Simulation summary

Q: What does r2SCAN give for strontium peroxide [Immm]?
A: The equilibrium crystal shape (ECS) elongation is 1.47, the flatness of the minimum-surface-energy crystal shape is 1.092, the ⟨γ⟩_Wulff is 0.58 J m-2 and the 5 nm particle formation energy is -2.001 eV/atom.

Q: What does r2SCAN+rVV10 give for BaNi₂Sn₂ [C2/m]?
A: The equilibrium crystal shape (ECS) elongation is 1, the flatness of the minimum-surface-energy crystal shape is 1.464, the Wulff area fraction of the main facet family is 31 %, the ⟨γ⟩_Wulff is 0.97 J m-2, the 5 nm particle formation energy is -0.254 eV/atom and the equilibrium morphology sphericity is 0.92.

Q: What does r2SCAN give for Ba₃Ru₂O₉ [R3̄c]?
A: The equilibrium crystal shape (ECS) elongation is 1, the flatness of the minimum-surface-energy crystal shape is 1.638, the Wulff area fraction of the main facet family is 84 %, the ⟨γ⟩_Wulff is 0.43 J m-2, the 5 nm particle formation energy is -1.981 eV/atom and the equilibrium morphology sphericity is 0.83.

Task: estimate the r2SCAN result for YGa₂ [P6/mmm].
Answer: equilibrium crystal shape (ECS) elongation 1, flatness of the minimum-surface-energy crystal shape 1.087, ⟨γ⟩_Wulff 1.15 J m-2, 5 nm particle formation energy -0.577 eV/atom and equilibrium morphology sphericity 0.91